We ran r2SCAN, against HSE06's band edges on the oxygen self-interstitial (O(i)) in inverse spinel Zn2SnO4 [Imma, no. 74] and found that its donor CTL below the CB minimum is 1.71 eV, its acceptor energy level EA measured from the top of the valence band is 2.76 eV and its ionization energy of the deepest defect level, measured from the nearer band edge is 1.11 eV.
We ran r2SCAN, against HSE06's band edges on interstitial oxygen (O(i)) in α-GaN and found that its donor CTL below the CB minimum is 2.04 eV, its acceptor energy level EA measured from the top of the valence band is 2.68 eV and its ionization energy of the deepest defect level, measured from the nearer band edge is 1.16 eV.
When interstitial hydrogen (H(i)) in ordered Hg0.75Cd0.25Se [Pmn21, no. 31] is calculated with a hydrogen-like model (on r2SCAN's band mass) (remark: a hydrogen-like estimate), the donor CTL below the CB minimum is 0.00 eV and the ionization energy of the deepest defect level, measured from the nearer band edge is 0.00 eV.
When interstitial aluminum (Al(i)) in In4GeSe4 [Pa-3, no. 205] is calculated with a hydrogen-like model (on r2SCAN's band mass) (remark: a hydrogen-like estimate), the donor CTL below the CB minimum is 0.01 eV.